With DFT-PBEsol, we obtain for Zn substituting for Al (next to 9 Al and 5 Ru) in Ru2Al3 (space group I4/mmm) (1 in 15) an energy of substitution of 1.19 eV.
With PET-OMat-S (machine-learned potential), we obtain for I incorporated on the Te sublattice (next to 3 Nb) in NbWTe4 (space group P-6m2, No. 187) (1-in-16 replacement) (remark: doubtful: it includes the strain energy of another functional's geometry) an energy of substitution of -0.27 eV.
Calculations on Zn incorporated on the Ag sublattice in NaAgSc2Te2Se2 (space group P4/mmm, No. 123) (1-in-4 replacement) with PET-OMat-S (machine-learned potential) yield an energy of substitution of -0.43 eV.
With DFT-PBEsol, we obtain for Cu incorporated on the Zr sublattice in HfSnZr2O6S2 (space group Fmm2, No. 42) (1-in-4 replacement) an energy of substitution of 8.56 eV.
Calculations on N incorporated on the S sublattice in WMoO2S2 (space group P-6m2, No. 187) (1-in-8 replacement) with PET-MAD-S 1.6 (machine-learned potential) (remark: doubtful: it includes the strain energy of another functional's geometry) yield an energy of substitution of 0.80 eV.
Calculations on As incorporated on the Si sublattice in MnP-type NiSi (1-in-16 replacement) with PET-OMat-S (machine-learned potential) yield an energy of substitution of 0.66 eV.
With PET-OMat-S (machine-learned potential), we obtain for Sn incorporated on the Ge sublattice (site 3 of 3) in ordered Si0.5Ge0.5 (space group Imm2, No. 44) (1-in-15 replacement) an energy of substitution of 0.41 eV.
With DFT (LDA), we obtain for Al incorporated on the Ge sublattice (site 2 of 3) in ordered TiGe0.75Si1.25 (space group C2, No. 5) (1-in-9 replacement) (remark: doubtful: it includes the strain energy of another functional's geometry) an energy of substitution of 0.11 eV.